Computed values

According to r2SCANh, Mg32C15Sb (Im-3m) has a magnetic moment per atom of 0.00 μB/atom.
According to r²SCAN, Cd2ZnTe3 (Imm2, No. 44) has a magnetic moment per atom of 0.00 μB/atom.
At the r²SCAN level, Mn5Co6Ga (Cmmm, No. 65) shows a magnetic moment per atom of 1.67 μB/atom.
At the B3LYP level, monoclinic indium tantalate shows a magnetic moment per atom of 0.00 μB/atom.
At the r²SCAN level, Cd2SiAs4 (Pnma, No. 62) shows a magnetic moment per atom of 0.00 μB/atom.
At the r2SCAN+rVV10 level, strontium orthostannate (Sr2SnO4) (Pbam, No. 55) shows a magnetic moment per atom of 0.00 μB/atom.
At the r2SCAN+rVV10 level, CrUSe4 (P2/m, No. 10) (remark: the magnetic order is undecided) shows a magnetic moment per atom of 0.00 μB/atom.
According to HSE, 2H-LiNbSe2 (P63/mmc, No. 194) has a magnetic moment per atom of 0.00 μB/atom.
According to r2SCANh, In31SbN32 (Pm-3m) has a magnetic moment per atom of 0.00 μB/atom.
At the r2SCAN+U+rVV10 level, K2MnCl2F4 (I4/mmm, No. 139) (remark: the magnetic order is undecided) shows a magnetic moment per atom of 0.00 μB/atom.
At the r²SCAN level, Pd4CuGa (Cmmm) shows a magnetic moment per atom of 0.00 μB/atom.
According to GGA-PBEsol, orthorhombic iridium monosilicide has a magnetic moment per atom of 0.00 μB/atom.
At the r2SCAN+rVV10 level, Ca3AsN (Pm-3m, No. 221) shows a magnetic moment per atom of 0.00 μB/atom.
According to r2SCAN+rVV10, 2H-niobium diselenide (remark: the magnetic order is undecided) has a magnetic moment per atom of 0.29 μB/atom.
According to r²SCAN, Gd2Si (I4/mcm, No. 140) has a magnetic moment per atom of 5.48 μB/atom.
According to HSE, tetragonal calcium metasilicate perovskite (I4/mcm, No. 140) has a magnetic moment per atom of 0.00 μB/atom.
At the HSE level, BaNd2S4 (Pnma, No. 62) (remark: 4f moments left out) shows a magnetic moment per atom of 0.00 μB/atom.
At the r2SCANh level, Sr16Y7Bi8SiO48 (P1, No. 1) (remark: the magnetic order is undecided) shows a magnetic moment per atom of 0.01 μB/atom.
At the r²SCAN level, Al5Se8 (F-43m, No. 216) shows a magnetic moment per atom of 0.00 μB/atom.
According to r²SCAN, Sr3Ga2N4 (Pnna, No. 52) has a magnetic moment per atom of 0.00 μB/atom.
According to r2SCAN+rVV10, RbSmGeSe4 (P212121) (remark: 4f moments left out) has a magnetic moment per atom of 0.00 μB/atom.
At the r2SCAN+rVV10 level, Lu2SI2 (P-3m1, No. 164) shows a magnetic moment per atom of 0.00 μB/atom.
According to r2SCAN+U, Fe13O15 (P-1, No. 2) has a magnetic moment per atom of 0.00 μB/atom.
According to r2SCAN+rVV10, IrSb (P63/mmc, No. 194) has a magnetic moment per atom of 0.00 μB/atom.